Task: estimate the the study of a defect (r2SCAN+rVV10, against HSE06's band edges) result for a tellurium-site vacancy in Ca5 Sb2 Te2 in Cmce, #64.
Answer: ΔH_f of the defect at E_F = E_VBM + E_g/2 in its most favorable growth limit 1.10 eV